DFT results

## ZrCuSn [P-6m2], (11-20) surface plane, t_film = 4.4 Å
PBEsol results
density of states within about 0.2 eV of the Fermi level: 0.820 states/eV per atom

## La3Mn2N5 [Immm]
r2SCAN results
remark: not the ground state
density of states within about 0.2 eV of the Fermi level: 0.550 states/eV per atom
spin polarisation near the Fermi level: 54.17 %
largest spin moment on one atom: 2.865 μB